Calculated properties

When Sn<sub>4</sub>P<sub>3</sub> (space group No. 166) is calculated with r2SCAN (remark: metallic, and in good metals electrons carry most of the heat), the electronic contribution to the thermal conductivity at 300 K (Wiedemann–Franz law) is 34 W/(m·K), the Pugh's ratio B/G is 1.33, the longitudinal sound velocity is 4.34 km s⁻¹, the sound velocity v<sub>T</sub> (shear mode) is 2.66 km s⁻¹, the average acoustic velocity is 2.94 km s⁻¹, the T<sub>Debye</sub> is 306 K and the minimum lattice thermal conductivity is 0.66 W/(m·K).
We ran r2SCAN on CaYS2 (space group P4/mmm) (remark: metallic, and in good metals electrons carry most of the heat) and found that its electronic contribution to the thermal conductivity at 300 K (Wiedemann–Franz law) is 40 W/(m·K), its Pugh's ratio B/G is 1.51, its longitudinal sound velocity is 6.44 km s⁻¹, its sound velocity v<sub>T</sub> (shear mode) is 3.82 km s⁻¹, its average acoustic velocity is 4.23 km s⁻¹, its T<sub>Debye</sub> is 451 K and its minimum lattice thermal conductivity is 1.0 W/(m·K).
When Zr<sub>3</sub>O (space group No. 155) is calculated with r2SCAN (remark: metallic, and in good metals electrons carry most of the heat), the electronic contribution to the thermal conductivity at 300 K (Wiedemann–Franz law) is 7.2 W/(m·K), the Pugh's ratio B/G is 2.11, the longitudinal sound velocity is 5.85 km s⁻¹, the sound velocity v<sub>T</sub> (shear mode) is 3.15 km s⁻¹, the average acoustic velocity is 3.52 km s⁻¹, the T<sub>Debye</sub> is 400 K and the minimum lattice thermal conductivity is 0.99 W/(m·K).
When Sr<sub>2</sub>Pd<sub>3</sub>P<sub>3</sub> (space group No. 71) is calculated with r2SCAN (remark: metallic, and in good metals electrons carry most of the heat), the electronic contribution to the thermal conductivity at 300 K (Wiedemann–Franz law) is 15 W/(m·K), the Pugh's ratio B/G is 2.05, the longitudinal sound velocity is 5.08 km s⁻¹, the sound velocity v<sub>T</sub> (shear mode) is 2.76 km s⁻¹, the average acoustic velocity is 3.08 km s⁻¹, the T<sub>Debye</sub> is 343 K and the minimum lattice thermal conductivity is 0.82 W/(m·K).
When Pd<sub>5</sub>InSe (space group No. 123) is calculated with r2SCAN (remark: metallic, and in good metals electrons carry most of the heat), the electronic contribution to the thermal conductivity at 300 K (Wiedemann–Franz law) is 23 W/(m·K), the Pugh's ratio B/G is 3.54, the longitudinal sound velocity is 4.38 km s⁻¹, the sound velocity v<sub>T</sub> (shear mode) is 1.98 km s⁻¹, the average acoustic velocity is 2.23 km s⁻¹, the T<sub>Debye</sub> is 261 K and the minimum lattice thermal conductivity is 0.71 W/(m·K).
We ran r2SCAN on Ni<sub>4</sub>PtAl<sub>5</sub> (space group No. 123) (remark: metallic, and in good metals electrons carry most of the heat) and found that its electronic contribution to the thermal conductivity at 300 K (Wiedemann–Franz law) is 65 W/(m·K), its Pugh's ratio B/G is 2.58, its longitudinal sound velocity is 6.02 km s⁻¹, its sound velocity v<sub>T</sub> (shear mode) is 3.04 km s⁻¹, its average acoustic velocity is 3.41 km s⁻¹, its T<sub>Debye</sub> is 440 K and its minimum lattice thermal conductivity is 1.3 W/(m·K).
We ran r2SCAN on SrAu<sub>2</sub>Ge<sub>2</sub> (space group No. 139) (remark: metallic, and in good metals electrons carry most of the heat) and found that its electronic contribution to the thermal conductivity at 300 K (Wiedemann–Franz law) is 31 W/(m·K), its Pugh's ratio B/G is 2.68, its longitudinal sound velocity is 3.47 km s⁻¹, its sound velocity v<sub>T</sub> (shear mode) is 1.73 km s⁻¹, its average acoustic velocity is 1.95 km s⁻¹, its T<sub>Debye</sub> is 208 K and its minimum lattice thermal conductivity is 0.50 W/(m·K).
When Sr<sub>2</sub>Rh<sub>5</sub>B<sub>4</sub> (space group No. 69) is calculated with r2SCAN (remark: metallic, and in good metals electrons carry most of the heat), the electronic contribution to the thermal conductivity at 300 K (Wiedemann–Franz law) is 16 W/(m·K), the Pugh's ratio B/G is 1.86, the longitudinal sound velocity is 5.97 km s⁻¹, the sound velocity v<sub>T</sub> (shear mode) is 3.34 km s⁻¹, the average acoustic velocity is 3.72 km s⁻¹, the T<sub>Debye</sub> is 457 K and the minimum lattice thermal conductivity is 1.2 W/(m·K).
We ran r2SCAN on Ti4GeC2P (space group P-6m2) (remark: metallic, and in good metals electrons carry most of the heat) and found that its electronic contribution to the thermal conductivity at 300 K (Wiedemann–Franz law) is 34 W/(m·K), its Pugh's ratio B/G is 1.43, its longitudinal sound velocity is 8.18 km s⁻¹, its sound velocity v<sub>T</sub> (shear mode) is 4.93 km s⁻¹, its average acoustic velocity is 5.45 km s⁻¹, its T<sub>Debye</sub> is 690 K and its minimum lattice thermal conductivity is 1.8 W/(m·K).
We ran r2SCAN on Sc<sub>2</sub>WB<sub>6</sub> (space group No. 191) (remark: metallic, and in good metals electrons carry most of the heat) and found that its electronic contribution to the thermal conductivity at 300 K (Wiedemann–Franz law) is 57 W/(m·K), its Pugh's ratio B/G is 1.01, its longitudinal sound velocity is 9.19 km s⁻¹, its sound velocity v<sub>T</sub> (shear mode) is 6.00 km s⁻¹, its average acoustic velocity is 6.58 km s⁻¹, its T<sub>Debye</sub> is 932 K and its minimum lattice thermal conductivity is 2.7 W/(m·K).
We ran r2SCAN on Zr5Ir3 (space group P63/mcm) (remark: metallic, and in good metals electrons carry most of the heat) and found that its electronic contribution to the thermal conductivity at 300 K (Wiedemann–Franz law) is 6.3 W/(m·K), its Pugh's ratio B/G is 3.32, its longitudinal sound velocity is 4.61 km s⁻¹, its sound velocity v<sub>T</sub> (shear mode) is 2.14 km s⁻¹, its average acoustic velocity is 2.41 km s⁻¹, its T<sub>Debye</sub> is 267 K and its minimum lattice thermal conductivity is 0.69 W/(m·K).
We ran r2SCAN on Zr2CBi (space group P63/mmc) (remark: metallic, and in good metals electrons carry most of the heat) and found that its electronic contribution to the thermal conductivity (WF law, PBEsol, 300 K) is 44 W/(m·K), its Pugh's ratio B/G is 2.36, its longitudinal sound velocity is 4.74 km s⁻¹, its sound velocity v<sub>T</sub> (shear mode) is 2.47 km s⁻¹, its average acoustic velocity is 2.76 km s⁻¹, its T<sub>Debye</sub> is 309 K and its minimum lattice thermal conductivity is 0.76 W/(m·K).
We ran r2SCAN on LaCo<sub>2</sub>As<sub>2</sub> (space group No. 139) (remark: metallic, and in good metals electrons carry most of the heat) and found that its electronic contribution to the thermal conductivity (WF law, PBEsol, 300 K) is 24 W/(m·K), its Pugh's ratio B/G is 1.76, its longitudinal sound velocity is 4.75 km s⁻¹, its sound velocity v<sub>T</sub> (shear mode) is 2.70 km s⁻¹, its average acoustic velocity is 3.01 km s⁻¹, its T<sub>Debye</sub> is 346 K and its minimum lattice thermal conductivity is 0.85 W/(m·K).
When rock-salt ScSb (space group No. 225) is calculated with r2SCAN+rVV10 (remark: metallic, and in good metals electrons carry most of the heat), the charge-carrier thermal conductivity LσT at 300 K calculated with r²SCAN is 44 W/(m·K), the Pugh's ratio B/G is 1.73, the longitudinal sound velocity is 4.84 km s⁻¹, the sound velocity v<sub>T</sub> (shear mode) is 2.77 km s⁻¹, the average acoustic velocity is 3.07 km s⁻¹, the T<sub>Debye</sub> is 312 K and the minimum lattice thermal conductivity is 0.67 W/(m·K).
We ran r2SCAN on HfTaGa (space group No. 69) (remark: metallic, and in good metals electrons carry most of the heat) and found that its electronic contribution to the thermal conductivity at 300 K (Wiedemann–Franz law) is 27 W/(m·K), its Pugh's ratio B/G is 1.48, its longitudinal sound velocity is 4.86 km s⁻¹, its sound velocity v<sub>T</sub> (shear mode) is 2.90 km s⁻¹, its average acoustic velocity is 3.21 km s⁻¹, its T<sub>Debye</sub> is 365 K and its minimum lattice thermal conductivity is 0.87 W/(m·K).
When PdPt<sub>3</sub> (space group No. 139) is calculated with r2SCAN (remark: metallic, and in good metals electrons carry most of the heat), the electronic contribution to the thermal conductivity at 300 K (Wiedemann–Franz law) is 51 W/(m·K), the Pugh's ratio B/G is 3.97, the longitudinal sound velocity is 4.13 km s⁻¹, the sound velocity v<sub>T</sub> (shear mode) is 1.79 km s⁻¹, the average acoustic velocity is 2.03 km s⁻¹, the T<sub>Debye</sub> is 243 K and the minimum lattice thermal conductivity is 0.70 W/(m·K).